We ran DFT-LDA on KSnBr3 in Cmcm and found that its mh* (harmonic average over directions) is 0.558 m0. We ran HSE on substitutional Cd on the Al site (Cd_Al) (12-fold site) in YRhAl5 in P4/mmm (2.5% Cd substitution) (remark: doubtful: the k-mesh, or the interpolation on it, may be too coarse) and found that its density of states within about 0.4 eV of the Fermi energy is 0.209 states/eV per atom. We ran GGA-PBEsol on the (100) U2TlSe6 surface in Immm (t_film = 5.9 Å) and found that its surface formation energy is 0.89 J/m². When the (10-10) TiCoGe surface in P6_3mc (t_film = 13.7 Å) is calculated with GGA-PBEsol, the work function φ is 4.81 eV. We ran HSE on the (110) MgScRhZn surface in F-43m (t_film = 6.8 Å) and found that its density of states within about 0.2 eV of the Fermi energy is 0.595 states/eV per atom. We ran r²SCAN on Cd2MnNbO6 in C2 (remark: not the ground state; doubtful) and found that its effective mass of electrons is 0.79 m0. When substitutional La on the Nb site (La_Nb) (next to 5 Au and 9 Nb) in Nb3Au2 in I4/mmm (1 out of 15) is calculated with r2SCAN+SOC, the density of states within about 0.4 eV of the Fermi energy is 0.671 states/eV per atom. We ran r²SCAN on the (11-20) Ni3Au2CuSn6 surface in P-31m (t_film = 7.0 Å) and found that its surface formation energy is 0.97 J/m². When a slab model of the (110) surface of ZrCu2In (thickness ≈ 9 Å, Ag substituted for the outermost Cu) is calculated with GGA-PBEsol, the avg. NN distance rNN is 2.742 angstrom, the thickness between the outermost atoms is 7.957 angstrom and the nearest-neighbour distance from a substitution site to the rest of the slab is 2.828 angstrom. We ran GGA-PBEsol on a neutral Pd vacancy (V_Pd) (next to 1 Al, 6 Pd and 7 Sc) in Sc2Pd3Al in P-3m1 (vs. pure elements, 48 atoms/cell) and found that its E_form is 2.01 eV. We ran HSEsol on a 2D sheet of YBiO2I2 in P4mm (3L) (remark: doubtful) and found that its electron affinity is 4.99 eV. We ran HLE16 on the (11-20) KLiPdCl6 surface in P312 (t_film = 9.4 Å) and found that its ionization potential is 8.92 eV. When Pb substituting for In (6-fold site) in Pd2In3 in P-3m1 (3.7% Pb) is calculated with MS-PBEl, the density of states within about 0.4 eV of the Fermi energy is 0.273 states/eV per atom. We ran HSE12s on the (10-10) Sc6IrAs2 surface in P-62m (t_film = 19.0 Å) and found that its theoretical energy gap is 0.00 eV. When the (010) Ti2Ta4Nb surface in P-1 (t_film = 18.3 Å) is calculated with GGA-PBEsol, the work function φ is 4.12 eV. When substitutional Ir on the Si site (Ir_Si) in β-cristobalite SiO2 in I-42d (1 out of 16) is calculated with GW (G₀W₀@r2SCAN), the theoretical occupied-unoccupied gap is 4.431 eV. When the (001) Zr2VTe4 surface in C2/m (t_film = 12.1 Å) is calculated with r²SCAN, the theoretical energy gap is 0.00 eV. When the (100) surface of MgAuCu2 in I4/mmm (5.8 Å film) is calculated with HSE (remark: doubtful: it includes the strain energy of another functional's geometry), the surface formation energy is 1.18 J/m². We ran HSE on the (010) AuZn5 surface in P2_1/m (t_film = 4.0 Å) and found that its density of states within about 0.2 eV of the Fermi energy is 0.378 states/eV per atom. When substitutional Re on the Pb site (Re_Pb) in PbO in P4/nmm (1 out of 16) is calculated with rVV10, the substitutional energy is 2.41 eV. When Fe3Al4 in C2/m is calculated with r²SCAN, the density of states within about 0.4 eV of the Fermi energy is 0.376 states/eV per atom, the spin polarization ratio near the Fermi energy is -28.29 % and the largest on-site spin moment is 2.374 Bohr magnetons. When Ga substituting for Sn (site 2 of 3) in VSn3S6Se2 in P2/m (1 in 6) is calculated with MACE-MPA-0 (machine-learned potential) (remark: doubtful: it includes the strain energy of another functional's geometry), the substitutional energy is 0.22 eV. When the (110) surface of Pt2Ni3Al5 in P4/mmm (4.2 Å film) is calculated with optPBE-vdW, the work function φ is 4.98 eV. We ran r2SCAN+SOC on AuSnBi2 in Pmmn (remark: doubtful: it includes the strain energy of another functional's geometry) and found that its ΔHf is 0.05 eV atom⁻¹. When B2 NiAl in Pm-3m is calculated with GGA-PBEsol, the density of states within about 0.4 eV of the Fermi energy is 0.444 states/eV per atom. We ran HSE on substitutional S on the O site (S_O) (next to 4 Lu) in pyrochlore Lu2Ir2O7 (1 out of 28) (remark: doubtful: the cells may be in different spin or electronic states, so their differences needn't come from the stated change) and found that its density of states within about 0.4 eV of the Fermi energy is 0.155 states/eV per atom. When AgSn2Bi in P2_1/m is calculated with GGA-PBEsol, the V/N is 25.0 A^3/atom. We ran r²SCAN on the (10-10) NbMo2 surface in P-3m1 (t_film = 11.6 Å) and found that its avg. NN distance rNN is 2.670 angstrom, its z_max − z_min of the slab's atomic positions is 10.21 angstrom and its closest atom–atom distance is 2.566 angstrom. When MgYZn in P-62m is calculated with r²SCAN, the V/N is 22.6 A^3/atom. When Ca2SbAt in R-3m is calculated with PBEsol0, the theoretical largest gap near EF is 2.251 eV and the theoretical occupied-unoccupied gap is 2.251 eV. We ran HISS on the (001) Ca2SiO4 surface in C2/c (t_film = 5.9 Å) and found that its ionization potential is 8.14 eV. When the (110) MgPdAuZn surface in F-43m (t_film = 11.1 Å) is calculated with GGA-PBEsol, the surface formation energy is 1.12 J/m².